{"formula": "Ba3In2As4", "sg": "C2/c, monoclinic", "case": "(101)-oriented surface", "xc": "the study of adsorption in HSE06 (starting from r2SCAN+rVV10's structures)", "HSE06-calculated sulfur adsorption energy ΔE_S [eV]": -0.65}
{"formula": "TlAuSe", "sg": "Cmcm", "case": "(110) surface, slab: large", "xc": "the study of adsorption in HSE06 (starting from r2SCAN's structures)", "HSE06-calculated sulfur adsorption energy ΔE_S [eV]": 0.47}
{"formula": "stannite-type copper zinc germanium selenide", "case": "(001)-oriented surface", "xc": "the study of adsorption in HSE06 (starting from r2SCAN's structures)", "HSE06-calculated sulfur adsorption energy ΔE_S [eV]": 1.25}
{"formula": "Cu3Ge (copper germanide)", "sg": "Pm-3m, cubic", "case": "(111)-oriented surface", "xc": "the study of adsorption in HSE06 (starting from r2SCAN's structures)", "HSE06-calculated sulfur adsorption energy ΔE_S [eV]": -0.46}
{"formula": "Ag2BeSnSe4", "sg": "I-4, tetragonal", "case": "(110)-oriented surface", "xc": "the study of adsorption in HSE06 (starting from r2SCAN+rVV10's structures)", "HSE06-calculated sulfur adsorption energy ΔE_S [eV]": 0.00}
{"formula": "Sr4GeSi", "sg": "R-3m", "case": "(0001) surface", "xc": "the study of adsorption in HSE06 (starting from r2SCAN's structures)", "HSE06-calculated sulfur adsorption energy ΔE_S [eV]": -1.97}